First-principles data

formula; symmetry; system; functional; remark; result
Sc6S5; C2/m; -; DFT (PBEsol); -; bulk modulus 97 GPa
NiLaSb; P6_3/mmc; lead on the antimony site, 1 out of 8; DFT (PBEsol); -; substitution energy 1.52 eV
Sn4Ge4SeSTe6; Cm; -; SevenNet-l3i5 (machine-learned potential); doubtful: it includes the strain energy of another functional's geometry; energy of mixing from Sn2Ge2STe3 and Sn2Ge2SeTe3 in the Pm structure -0.146 meV/atom
Zr6Hf2SiCN4; C2; -; DFT (r2SCAN); -; "density 7.848 g/cm³; mean distance to the nearest neighbour 2.242 Å; lattice constant a 6.641 Å; lattice constant b 9.498 Å; lattice constant c 6.712 Å; β of the conventional cell 90.03 °"